| Crystal | Space group | System | Functional | Remark | Result | measured |
|---|---|---|---|---|---|---|
| (001) Pb₂P₂S₇ surface | C2 | 14.6 Å thin film | HSE06@PBE | - | electron affinity 3.82 eV | - |
| (112̄0) ordered In₀.₂Ga₀.₈As₀.₈Sb₀.₂ surface | R3m | 6.2 Å thin film | PBE+D3(BJ) | - | VBM depth below vacuum 4.74 eV | - |
| TaRuN | P4/nmm | neutral missing Ru atom (v_Ru), 24-site supercell | PBEsol | - | DOS within ~0.4 eV of EF 0.595 states/eV per atom | - |
| SnSSe | P2₁/m | free-standing 2D crystal, number of layers: 1 | PBE+D3(BJ) | - | electron affinity 5.19 eV | - |
| Be3Zn3S4Se2 | Cm | (010) surface, 5.6 Å film | PBEsol | - | electron affinity 3.66 eV | - |
| TiNbRu4Al2 | R-3m | neutral Nb-on-Ti antisite, 32-atom cell, from the pure elements | PBEsol | - | energy of formation 0.37 eV | - |
| ordered In₀.₅Ga₀.₅Se | P3m1 | free-standing 2D crystal, number of layers: 1 | PBEsol+D3 | doubtful | electron affinity 4.32 eV | - |
| (001) B20 cobalt monosilicide surface | P2₁3 | 8.9 Å thin film | r2SCAN | - | vacuum work function 4.52 eV | CoSi (P213): work function = 4.87 eV (polycrystal) |
| GST-124 | R3m | free-standing 2D crystal, layer count 2 | HSE06 | doubtful: the gap is so narrow that the bands may be crossed or inverted | calculated lowest direct band-gap energy E_dir 0.144 eV | - |
| Sn2Ge2Se3Te | Pm | - | rev-vdW-DF2 | - | formation energy per atom -0.28 eV/atom | - |
| CrMnAs₂ | Pmc2₁ | - | LDA | doubtful: it includes the strain energy of another functional's geometry | formation energy per atom -0.26 eV/atom | - |
| Al₅BN₆ | R3 | Si on the B site (Si_B), sublattice concentration 1/4 | LDA | - | calculated largest gap near EF 4.440 eV; calculated ε(lowest unoccupied) − ε(highest occupied) 0.000 eV | - |